When tetragonal InPd6V (P4/mmm, No. 123) is calculated with DFT-PBEsol, the second-order elastic constant C13 is 153.4 GPa, the second-order elastic constant C33 is 266.6 GPa, the second-order elastic constant C44 is 98.34 GPa, the maximum local spin moment is 0.188 μB, the Voigt-Reuss-Hill Poisson ratio ν_VRH is 0.316 and the isotropic aggregate VP is 5.176 km/s.
When Pd4CuIn (C2/m) is calculated with PET-OMAD-S (machine-learned potential), the cell volume per atom is 15 Å³/atom.
We ran rVV10 on tetragonal Ti2SiPTe2 (P-4m2, No. 115) (remark: without LO-TO splitting) and found that its top zone-centre optical mode is 370 cm-1.
When rhombohedral Zn2CdMgO4 (R3m, No. 160) (uniaxial strain ε = +1% along [0001]) is calculated with DFT-r2SCAN, the calculated direct band gap is 0.842 eV.
When rhombohedral PbTaCa2O6 (R3, No. 146) is calculated with DFT-PBEsol, the cell volume per atom is 14 Å³/atom.
We ran DFT-r2SCAN on Nb11W (Immm) (at 10 GPa) and found that its DOS near EF (about ±0.4 eV) is 1.218 states/eV per atom.
We ran DFT-r2SCAN on orthorhombic Sc2LaO4 (Cmcm, No. 63) and found that its ΔHf is -3.6 eV per atom.
When orthorhombic Co3RuSi8 (Cmmm, No. 65) (under 8 GPa pressure) is calculated with r2SCAN+rVV10, the DOS near EF (about ±0.4 eV) is 0.364 states/eV per atom.
When Rh2Ag (P-3m1) (on the lattice of Rh2Pd) is calculated with MGGAC, the DOS near EF (about ±0.2 eV) is 1.042 states/eV per atom and the average Fermi velocity is 4.020 10⁵ m/s.
We ran DFT-HSE06 on tetragonal Ru2TaZr (P4/mmm, No. 123) and found that its DOS near EF (about ±0.2 eV) is 0.578 states/eV per atom and its average Fermi velocity is 4.610 10⁵ m/s.
When monoclinic Zr6Si2BC (C2/m, No. 12) is calculated with vdW-DF-cx (remark: doubtful: it includes the strain energy of another functional's geometry), the ΔHf is -0.8 eV per atom.
When tetragonal PtCoIr2 (P4mm, No. 99) (up-up-down-down magnetic structure) is calculated with DFT-r2SCAN (remark: doubtful), the energy relative to the state initialized with parallel spins is 72.21 meV per Co atom.